Crystal; System; Functional; Remark; Result
isolated TiO2(101) slab of 6 cation layers cleaved from bulk anatase (I41/amd); 2×1 lateral cell (39 Å²), no adsorbates, 1 substitutional Ce at Ti sites, dopants in cation layer 1 from the surface; PBEsol on r²SCAN+rVV10 geometries; not checked against measurements; "solution energy (taking up fluorite CeO2 and giving off rutile TiO2) 1.048 eV per Ce; change in vacuum-level discontinuity on dopant incorporation (surface near the dopants minus remote surface) -1.39 eV"
free-standing (-111) slab of monoclinic (P21/c) ZrO2 with 6 cation layers; bare, 1 Ce substituting Zr per 44 Å² of cell area, dopants placed mid-slab; r²SCAN+rVV10; not checked against measurements; "doping energy per Ce atom, fluorite CeO2 source and m-ZrO2 sink 0.845 eV per Ce; magnitude of the change in the vacuum-level step ΔE_vac due to doping 0.06 eV"
a free-standing (100) film of 6 cation layers cut from polar orthorhombic (Pca21) Hf0.5Zr0.5O2; polar axis c, Hf and Zr in alternate planes, 1×2 cell, bare, doped with 1 Ce for Hf per 51 Å² cell, dopants in the middle layers; PBEsol on r²SCAN+rVV10 geometries; not checked against measurements; doping energy per Ce atom, fluorite CeO2 source and m-HfO2 sink 0.563 eV per Ce